{"formula": "P4₂/mnm RuO₂(100) on top of P6̄m2 GaSe(0001), fit 2", "xc": "r2SCAN+rVV10 with HSE06 band edges", "remark": "this method failed a lab check: a barrier's change between two metals on one substrate", "Schottky barrier Φ_n [eV]": 1.63, "Schottky barrier Φ_p [eV]": 0.147}